With GGA-PBEsol, we obtain for the Pd-In compound PdIn2 in Fm-3m, no. 225 (remark: without LO-TO splitting) a highest zone-center phonon of 154 cm⁻¹. With r²SCAN, we obtain for ilmenite-type ZnSnO3 in R-3 (-3% biaxial strain in the (0001) plane) (remark: without LO-TO splitting) a highest zone-center phonon of 668 cm⁻¹.